## ordered Hf1.5Zr1.5N2 [Cm], +1% axial strain in the [001] direction
PET-OMat-S (machine-learned potential) results
strain energy per atom: 1.263 meV per atom
uniaxial stress (tension positive): 2.806 GPa

## InSbSTe2 [R3m]
PET-MAD-S 1.6+D3(BJ) (machine-learned potential) results
remark: without LO-TO splitting
maximum zone-center phonon frequency (no LO-TO splitting): 211 cm-1

## ReWS2Se2 [Pm], under biaxial strain of +3% in the (001) plane
PBE+D3(BJ) results
cell volume per atom: 19.1 Å³ per atom

## PtSnS2Se2, two-dimensional (2D) nanosheet
GGA-PBEsol results
electron affinity χ: 4.70 eV

## Ni6FeMn [P4/mmm], under biaxial strain of +2.4% in the (110) plane
MACE-MPA-0 (machine-learned potential) results
cell volume per atom: 11.7 Å³ per atom

## GaInHgTe4 [I-4], under biaxial strain of +2.25% in the (001) plane
GGA-PBEsol results
hole effective mass (harmonic mean over directions): 0.153 m0

## CaMgSn2 [P4/mmm]
GGA-PBE results
electronic DOS in a window of about ±0.2 eV centered on the Fermi energy: 0.432 states/eV per atom

## Cu2Ni2Co [R3m], under biaxial strain of -0.75% in the (0001) plane
GGA-PBEsol results
magnetic moment: 0.44 μB/atom

## Na2Ti2Sb2O [I4/mmm], +2.4% biaxial strain in the (001) plane
GGA-PBE results
electronic DOS in a window of about ±0.2 eV centered on the Fermi energy: 0.515 states/eV per atom
spin polarisation near the Fermi level: -12.56 %
max. atomic spin moment m_s: 0.248 Bohr magnetons
strain energy per atom: 9.816 meV per atom
average in-plane stress (tensile positive): 3.044 GPa

## hafnium germanate (HfGeO4) [P21/c]
GGA-PBEsol results
hole effective mass (harmonic mean over directions): 1.735 m0

## Ru2Cu [P4/mmm], on the lattice of Al2Cu
GGA-PBE results
electronic DOS in a window of about ±0.2 eV centered on the Fermi energy: 1.753 states/eV per atom
avg. Fermi velocity v_F: 3.270 10⁵ m/s
max. atomic spin moment m_s: 0.000 Bohr magnetons

## sodium lanthanum sulfide (NaLaS2) [R-3m], at 4.5 GPa
PBE+D3 results
elastic modulus C33: 71.70 GPa
elastic modulus C44: 35.67 GPa

## Tl2Ge2Br3I3 [Cm]
HSE06@PBE results
calculated lowest direct band-gap energy E_dir: 0.874 eV

## rock salt lead(II) telluride [Fm-3m], under biaxial strain of -0.5% in the (110) plane
rev-vdW-DF2 results
strain energy per atom: 0.446 meV per atom
average in-plane stress (tensile positive): -0.396 GPa

## NiFe2Co [Cmmm]
revPBE results
magnetic moment: 1.85 μB/atom

## Al4NiCoRu2 [Cmmm], under biaxial strain of -1% in the (001) plane
r²SCAN results
longest Al bond length in the first coordination shell: 2.976 angstrom
lattice strain Δd/d_0 of the (001) planes: 0.852 %